Computed values

Within DFT (r2SCAN), the boron dopant replacing silicon at site 2 of atomic plane 3 (coordinated by 4 Si) at the interface between silicon and amorphous Ti0.50Si0.50, sample 10 is found to have a dopant-induced volume change of -9.72 Å³, a residual energy after dopant removal of 0.00066 eV and an abs(ΔV) remaining after removal of the dopant of 0.072 Å³.